DFT results

Within PET-OMAD-S (machine-learned potential), HgCdSSe (space group Pmm2) (remark: without LO-TO splitting) is found to have a highest Γ-point phonon frequency of 251 1/cm.
Within MACE-MPA-0 (machine-learned potential), TiAlO3 (space group R-3) (-0.5% biaxial strain in the (0001) plane) (remark: without LO-TO splitting) is found to have a highest Γ-point phonon frequency of 700 1/cm.